Computed values

When Pd4Cu5 (No. 139) is calculated with PBEsol, the volume is 12.9 Å³ per atom.